[DFT (r2SCAN)] Ag2ScY3 (space group P4/mmm), (101)-oriented surface, slab thickness = 6.8 Å: electronic density of states near the Fermi level (within about 0.2 eV) = 1.213 states/eV per atom
[hybrid DFT (HSE06)] Ni3La2MgSb4 (space group P-4m2), neutral Ni vacancy (5-fold site), supercell size: 30 atoms: electronic density of states near the Fermi level (within about 0.4 eV) = 0.283 states/eV per atom
[DFT (LDA)] AgZn8Se9 (space group P1), near pair (remark: doubtful: it includes the strain energy of another functional's geometry): pair binding energy (negative = bound) = -0.194 eV
[DFT (PBEsol)] Sn3PdPt2La2Ca (space group Amm2): electronic density of states near the Fermi level (within about 0.2 eV) = 0.390 states/eV per atom, G_Hill = 44.75 GPa, Young's modulus (Voigt–Reuss–Hill average) = 116.2 GPa, ν_H = 0.298, longitudinal sound velocity v_l (polycrystalline) = 4.035 km s⁻¹, transverse elastic wave velocity in the polycrystal = 2.164 km s⁻¹
[DFT (PBEsol)] MgSc3Ir2 (space group P4/mmm): electronic density of states near the Fermi level (within about 0.2 eV) = 0.469 states/eV per atom, G_Hill = 50.29 GPa, Young's modulus (Voigt–Reuss–Hill average) = 125.4 GPa, elastic stiffness constant C11 = 208.5 GPa, elastic stiffness constant C12 = 33.62 GPa, elastic stiffness constant C13 = 56.15 GPa
[hybrid DFT (HSE06)] SrMgTiPt2 (space group I-4m2), (100) surface, 8.5 Å film: computed VBM–CBM gap = 0.0 eV
[DFT (r2SCAN)] Ta3HfSi2 (space group Fmm2), neutral interstitial C, pure-element reservoirs, 36-atom supercell: E_f = 1.2 eV
[SG4] stannite CdCu2GeS4, (100)-oriented surface, slab thickness = 13.6 Å: computed E_g^dir = 0.770 eV [observed: bulk CdCu2GeS4 (wurtz-stannite, Pmn21): band gap 2.0 eV (300 K, average or recommended value)]
[DFT (r2SCAN)] Ni7Ti (space group P-6m2), neutral Ni vacancy (site 2 of 3), supercell size: 24 atoms: average outward relaxation of the first-neighbor shell around the defect = -0.029 Å, greatest distance moved by any host atom = 0.142 Å
[DFT (PBEsol)] Ba2P (space group Cmce), Se substituting for P, 1 in 8: electronic density of states near the Fermi level (within about 0.4 eV) = 0.749 states/eV per atom
[DFT (PBEsol)] HgEu (space group Pm-3m), neutral Hg vacancy, mercury-rich, 32 atoms/cell: E_f = 1.6 eV
[DFT (PBEsol)] BiPd6Zr (space group P4/mmm), neutral antisite Bi on the Zr sublattice, supercell size: 32 atoms: electronic density of states near the Fermi level (within about 0.4 eV) = 0.446 states/eV per atom